[r²SCAN] substitutional Cl at the O site in amorphous InGaZnO₄ quenched at 3 K/ps, oxygen site, original nearest neighbors: Ga 1.87 Å, Zn 2.06 Å, In 2.12 Å (remark: a learned potential made the glass; not checked against measurements; one site in one model): incorporation energy of ½Cl₂ into the O vacancy (initial charge 0, final charge +1, Fermi energy at the CBM, negative if exothermic) = -2.82 eV, incorporation energy of ½Cl₂ into the O vacancy (initial charge +2, final charge +1, Fermi energy at the CBM, negative if exothermic) = -2.56 eV